LAK on r2SCAN geometries run on amorphous InGaZnO4 (cooled at 3 K/ps), Zn atom (bonded to 4 O; 3.36 Å from the defect) at an O vacancy holding one H (charge +1; as H on metal; the missing O was bonded to 2 In and 1 Zn; nearest metals Zn at 1.8 Å, In at 2.1 Å, In at 2.1 Å, Ga at 3.3 Å and Zn at 3.5 Å) (remark: such values missed their lab check; a learned potential made the glass) finished: C_Q (e²qQ/h) of ⁶⁷Zn = -26.4 MHz
PW6B95-D3(BJ)//ωB97X-D3(BJ) run on entrance-channel complex of the gas-phase SiCl3(CH2CH2CH3) + Si(O)(OSiH3)3 → SiCl3(CH2CH2CH2) + Si(OH)(OSiH3)3 reaction, doublet; second reactant: a molecular model of a non-bridging oxygen, which is an Si-O radical; surface modeled: silica (remark: not checked against measurements) finished: 298 K enthalpy referenced to the isolated reactants = -31.7 kJ/mol
optB88-vdW//rev-vdW-DF2 run on reaction Ru(C2H5)(Cp)* → Ru(C2H5)* + (Cp)* on Ru(10-15) (remark: this method puts whole depositions too far uphill) finished: ΔE_rxn (species adsorbed separately) = -0.35 eV
optB88-vdW//rev-vdW-DF2 run on cyclo[C(CHC)CCHCHCH]* + * → cyclo[C(CHC)CCCHCH]* + H* over Rh(211) (remark: the same calculation in rev-vdW-DF2 missed its lab check) finished: energy barrier for the surface reaction from the adsorbed initial state = 0.75 eV
r²SCAN run on zircon-type ZrSiO4, interstitial argon atom (remark: this charge state isn't settled) finished: Bader charge on Ar for defect charge state q = -1 = -0.12 e, Bader charge on Ar for defect charge state q = -2 = -0.05 e
rev-vdW-DF2 with spin-orbit coupling run on a 4-layer stack of WSe2 in AbA BcB CbC BcB stacking, sites lettered from the bottom, anions in capitals (remark: not checked against measurements) finished: site-averaged electrostatic potential difference φ_2 − φ_1 (layers indexed bottom to top) = -41.9 mV, site-averaged electrostatic potential difference φ_3 − φ_2 (layers indexed bottom to top) = -1.4 mV, site-averaged electrostatic potential difference φ_4 − φ_3 (layers indexed bottom to top) = -9.3 mV
rev-vdW-DF2//r2SCAN+rVV10 run on silicon (100) surface, 2×1 dimer reconstruction, with one hydrogen atom on each dimer atom, MoO2Cl2 adsorbed on a full inhibitor layer of butylphosphonic acid (bound by BuPO3H2 + H* → PC4H10O3* + H2; 5.1 per nm²), less one molecule per cell,, 1.18 nm² surface unit cell (remark: not checked against measurements; includes a rearrangement of the surface) finished: ΔE_ads for the molecularly adsorbed state (negative = stable) = -0.70 eV
non-spin-polarized r2SCAN+rVV10//rev-vdW-DF2 run on reaction cyclo[CH2CHCHCHCHCH]* → C6H6* + H* on tetragonal WSi2(112) (remark: the same calculation in rev-vdW-DF2 missed its lab check; these minima needn't be the lowest) finished: intrinsic forward barrier from the minimum immediately before the transition state = 0.285 eV, reverse barrier height measured from the first local minimum past the saddle point = 0.623 eV
r2SCAN+rVV10 run on methylated amorphous SiO2 (a model of SiOCH), with 2.8 Si-CH3 and 1.4 OH per nm², carrying the product of Ru(chd)(CO)3 → Ru(chd)(CO)2* + CO, reaction Ru(chd)(CO)2* + H2 → RuH(CO)2(chd·H)* (and then RuC8H10O2 leaves to the gas), 1.45 nm² surface unit cell (remark: one patch of a glass that a learned potential made; the slab may have a lower form) finished: newly formed H-C bond length in the product = 1.17 Å, newly formed Ru-H bond length in the product = 1.62 Å
PBEsol (partly with r2SCAN force constants) + T-matrix and Boltzmann transport run on β-SiC, substitutional molybdenum impurity at the silicon site, defects of charge +2 at 1 × 10²⁰ cm⁻³, no scattering by free electrons or holes (remark: the same calculation in r2SCAN missed its lab check on dopants that give free carriers; from a small supercell, whose images affect the defect strongly) finished: average phonon-defect relaxation rate 1/τ at 2 THz, mass mismatch only = 0.55 ns⁻¹, average phonon-defect relaxation rate 1/τ at 3 THz, mass mismatch only = 4.1 ns⁻¹, average phonon-defect relaxation rate 1/τ at 4 THz, mass mismatch only = 25 ns⁻¹, average phonon-defect relaxation rate 1/τ at 6 THz, mass mismatch only = 290 ns⁻¹, average phonon-defect relaxation rate 1/τ at 8 THz, mass mismatch only = 82 ns⁻¹, average phonon-defect relaxation rate 1/τ at 12 THz, mass mismatch only = 58 ns⁻¹
transition-state theory on rev-vdW-DF2//r2SCAN+rVV10 run on clean Cu(111), reaction [C2H5O]* + Hf(MeCp)2Me(OMe) → Me* + [C2H5O]Hf(MeCp)2(OMe) (Hf(MeCp)2Me(OMe) = methoxo(methyl)bis(methylcyclopentadienyl)hafnium) at a full inhibitor layer of ethanol (bound by EtOH → C2H5O* + ½ H2; 4.7 per nm²), in-plane cell area 1.48 nm², pressure of the gas 10 Pa (remark: not checked against measurements; an unconfirmed saddle; with estimated vibrations) finished: Arrhenius parameter Ea for the rate constant from the adsorbed state at 250 °C = 1.38 eV, log k (base 10, k in s⁻¹) for the surface reaction from the adsorbed state at 250 °C = -0.5, log10 kr (reverse reaction, kr in s⁻¹) at 250 °C = -5.4, lg of the reactive collision probability at the surface at 250 °C = -15.1
r²SCAN run on Si at a Σ = 11 (113)[1-10] symmetric tilt GB in body-centred cubic Mo, most favorable segregation site, 1 solute per 0.99 nm² finished: d_min(Si-Mo) at the Si solute = 2.49 Å, Si solute charge from Bader analysis = -0.64 e, atomic volume of the Si solute (Voronoi) = 14.0 Å³